Simulation summary

According to r²SCAN on HSE06 geometries, Ta_i in β-Si3N4 in P63/m (charge 0, spin 1/2, about S6 symmetry, nucleus: Si with 4 N at 1.73 to 1.74 Å, 5.36 Å from the atom with the most spin, mean of 6 alike) (remark: the isotropic part lacks core polarization) has a ²⁹Si isotropic hyperfine coupling constant of -0.50 MHz and a ²⁹Si anisotropic HFCC A_aniso (A∥ = A_iso + 2A_aniso) of -0.09 MHz.
According to PBE0-D3(BJ)//ωB97X-D3(BJ), the gas-phase dissociation Hf(EtCp)(NMe2)3 → Hf(NMe2)3 + EtCp (remark: not checked against measurements) has a 0 K bond dissociation energy of 4.18 eV.
According to DFT-r2SCAN, La_Ca in CaF2 in Fm-3m (lowest-energy configuration for each charge state) (remark: not checked against measurements) has a relaxation volume ΔV_rel of the +1 charge state, Fermi energy at the valence band edge of 10.5 Å3, a V_rel (q = +1, EF = CBM) of 21.2 Å3, a formation energy shift per percent of tensile biaxial (001) strain, q = +1, at EF = EV of -84 meV/% and a first derivative of the defect formation energy with respect to tensile strain, [110] uniaxial stress, q = +1, Fermi level pinned at the top of the valence band of -22 meV/%.
At the optB88-vdW//rev-vdW-DF2 level, the dissociation of adsorbed CH2CCHC into adsorbed CHCCHC and H on Ni/Si-terminated NiSi(010) (b < a < c setting) (remark: not checked against measurements; the surface itself rearranges) shows a ΔE_rxn (species adsorbed separately) of 0.68 eV.
At the DFT-r2SCAN level, an adsorbed silicon atom on the Si-terminated surface of (110)-oriented B20 RhSi (ideal bulk truncation, energetically most favorable termination) (remark: this method missed its lab check on pure metals' adatoms) shows a migration energy along [001] of 0.79 eV, a diffusion activation energy parallel to [001], including the defect formation energy, for the stoichiometric crystal at 300 °C of 1.54 eV, an activation energy for migration across [001] of 0.89 eV and a sum of formation and migration energies for diffusion across [001], stoichiometric composition at 300 °C of 1.64 eV.
At the DFT-r2SCAN level, an O atom (bonded to 3 In and 1 Zn; 3.51 Å from the defect) at interstitial H (charge -1; as a hydroxyl; nearest metals Zn at 2.4 Å, Zn at 2.5 Å, In at 2.5 Å, In at 2.9 Å and In at 3.3 Å) in amorphous In-Ga-Zn oxide (In:Ga:Zn = 5:1:3) (remark: not checked against measurements; a learned potential made the glass; it may ionize in a larger cell; metals trap two of the electrons, and in HSE06 such forms are almost never as stable as charge +1; includes a lasting rearrangement of the glass; without the cell's charged background, about 0.2 eV higher per unit of positive charge; with the core hole its sign may differ) shows an initial-state ΔBE(O 1s) vs. the O mean in the defect-free film of 0.81 eV and a ΔEB(O 1s, initial state) with respect to the same site in the defect-free cell of 0.33 eV.
According to DD-PBE0 on HSE06 geometries, the B_Ge-V_Ge complex in Ge-I (at the measured lattice, charge 0, spin 1/2, about Cs symmetry, nucleus: Ge with 4 Ge at 2.45 to 2.46 Å, 4.09 Å from the atom with the most spin) (remark: sensitive to the k-mesh; rough, as it's sensitive to the k-mesh; the isotropic part lacks core polarization) has an a_iso(⁷³Ge) of -13.6 MHz and a ⁷³Ge dipolar hyperfine constant T (A∥ = a_iso + 2T) of -1.92 MHz.
At the scalar-relativistic r²SCAN level, a single gas-phase pair of neutral As and Se atoms (lowest state found, E(AB) − E(A) − E(B)) (remark: not checked against measurements) shows a two-body interaction energy at 1.2 Å separation of 51.21 eV, a two-body interaction energy at 1.3 Å separation of 32.13 eV, a two-body interaction energy at 1.4 Å separation of 19.25 eV, a two-body interaction energy at 1.5 Å separation of 10.59 eV, a two-body interaction energy at 1.6 Å separation of 4.848 eV and a two-body interaction energy at 1.8 Å separation of -1.182 eV.
According to DFT-PBEsol, the band of the Si-O stretch of OH bonded to Si (mixed with the motion of the slab's own bonds; one mode per cell) at the reacting site before the step O-SiH2I* + H2O → O-SiH2(OH)* + HI (earlier: SiH2I2 binds at O-H and loses I as HI) on α-cristobalite SiO2(101) with 4.9 single silanols per nm² (1.6 nm² cell) (remark: not checked against measurements; rough, from few k-points) has a per-cell infrared absorption intensity summed over x and y in the surface plane of 7.8 km/mol.
According to r²SCAN+rVV10, the etch step (*NH)2(*O)Si(OH) + HF(g) → (*NH)(*O)SiF(OH) + *NH2 (HF breaking the Si-N back bond) on amorphous Si2N2O surface with 1.7 NH2/nm², 3.4 OH/nm² and 3.4 NH/nm² (attack on the 1.73 Å bond of the Si with pre-reaction bonds to O (1.62, 1.66 Å) and N (1.70, 1.73 Å), in a cell of 1.18 nm²) (remark: its edge-sharing tetrahedra may be unusually reactive; one patch of a glass that a learned potential made; one site of one small amorphous model; the surface is metastable, as it has a lower form) has a zero-point vibrational energy (ZPVE) contribution to the reaction energy from isolated reactants to product of 0.10 eV.
According to r²SCAN-D4//ωB97X-D3(BJ), the gas-phase dissociative ionization e⁻ + CF3CH=CHCF3 → CF3CHCH⁺ + CF3 + 2 e⁻ (parent molecule: (E)-1,1,1,4,4,4-hexafluoro-2-butene) has a thermodynamic threshold energy at 0 K of 13.60 eV.
According to ωB97X-V, the product complex of the gas-phase ligand exchange WCl5 + AlH3 → WHCl4 + AlH2Cl (doublet) has an Al-Cl internuclear distance for the bond formed in going from reactants to products of 2.09 Å and a MBO of the Al–Cl bond that forms in the reaction of 1.20.
According to optB88-vdW//rev-vdW-DF2, the reaction Mo((CH3)3CN)N* → Mo((CH3)3CN)* + N* on Mo/N-terminated β-Mo2N(001) (remark: this method puts whole depositions too far uphill; the program warned about an electronic state) has a ΔE_rxn (species adsorbed separately) of 0.38 eV.
At the RPBE ΔSCF on r²SCAN+rVV10 geometries level, a C atom (in CO; bonded to O, and to 3 Mo of the surface) of reacted W(CO)6 (split into C5O5W (on Mo and O) and CO (on Mo)) on Mo(110)-(2×1)-O (θ = 1/2, 3-fold hollow sites) (areal coverage of 0.89 per square nanometer) (remark: its lab check passed, but had no case like this; other products may be lower) shows a C 1s BE (vs. EF, one-point calibration to experiment) of 285.03 eV.
At the DFT-PBEsol level, wurtzite GaN doped with 33.3% In on the cation sites ((0001) film, +1% epitaxial strain, one Ga32In16N48 SQS supercell) (remark: not checked against measurements) shows an a of 3.332 Å and a unit-cell parameter c of 5.327 Å.
At the LAK on r²SCAN geometries level, an O atom (bonded to 2 In and 2 Zn; 2.56 Å from the defect) at interstitial H (charge -1; as H on metal; nearest metals Zn at 1.6 Å, Zn at 1.7 Å, Ga at 2.7 Å, Zn at 3.1 Å and In at 3.1 Å) in low-density a-InGaZnO4 model with ρ = 5.24 g·cm⁻³ (remark: such values missed their lab check; a learned potential made the glass; usually not the lowest form at this charge; the sign means little, as η is near 1) shows a ¹⁷O quadrupole coupling C_Q (eQV_zz/h) of -2.05 MHz.